DFT results

GGA-PBEsol run on WTe2, 2D sheet finished: average in-plane Young's modulus of the sheet = 94.84 N/m
Stillinger-Weber (force field) run on MoSeTe, sheet finished: average in-plane Young's modulus of the sheet = 88.77 N/m
GGA-PBE run on Hf2N2IBr, 2D sheet finished: average in-plane Young's modulus of the sheet = 139.0 N/m
MACE-MPA-0 (machine-learned potential) run on BiAsSeTe2, 2D sheet finished: average in-plane Young's modulus of the sheet = 43.52 N/m
GGA-PBEsol run on Al2SeS, 2D sheet finished: average in-plane Young's modulus of the sheet = 76.16 N/m
PBE+D3 run on InGaTe2, sheet finished: average in-plane Young's modulus of the sheet = 48.40 N/m
GGA-PBEsol run on GaN, sheet finished: average in-plane Young's modulus of the sheet = 112.8 N/m
SevenNet-l3i5 (machine-learned potential) run on Bi2S3, 2D sheet finished: average in-plane Young's modulus of the sheet = 50.47 N/m